DFT results

When Zn₁₅PtO₁₆ [Cm] (spin polarization neglected) is calculated with r²SCANh, the ρ is 6.27 g/cc.

We ran DFT-r2SCAN on YPtAl5 [P4/mmm] and found that its ρ is 5.47 g/cc, its E_hull (compound itself excluded from the hull) is 60 meV per atom, its cohesive energy per atom is 4.64 eV/atom and its DOS at the Fermi level is 0.30 per eV per atom.

When CaSn₄Te₅ [I4/mmm] is calculated with rev-vdW-DF2, the ρ is 5.91 g/cc and the E_hull (compound itself excluded from the hull) is 10 meV per atom.

When beta-lithium antimonide is calculated with r²SCAN+rVV10, the ρ is 3.41 g/cc, the E_hull (compound itself excluded from the hull) is -76 meV per atom and the cohesive energy per atom is 2.64 eV/atom. Experiment gives it a density of 3.34 g/cm³ (β, BiF3 type, X-ray density).

We ran DFT-r2SCAN on Ba₃AuIn [Pnma] and found that its ρ is 5.89 g/cc, its E_hull (compound itself excluded from the hull) is 71 meV per atom, its cohesive energy per atom is 2.89 eV/atom and its DOS at the Fermi level is 0.81 per eV per atom.

We ran DFT-r2SCAN on Zn₃InGaO₆ [R3m] and found that its ρ is 6.13 g/cc, its E_hull (compound itself excluded from the hull) is 14 meV per atom and its cohesive energy per atom is 4.22 eV/atom.

When Mg₈Zr [I4/mmm] is calculated with r²SCAN+rVV10, the ρ is 2.38 g/cc, the E_hull (compound itself excluded from the hull) is 50 meV per atom, the cohesive energy per atom is 2.23 eV/atom and the DOS at the Fermi level is 0.54 per eV per atom.

When MgNb8O14 [Pbam] is calculated with DFT-r2SCAN, the ρ is 6.05 g/cc, the E_hull (compound itself excluded from the hull) is 88 meV per atom and the cohesive energy per atom is 6.64 eV/atom.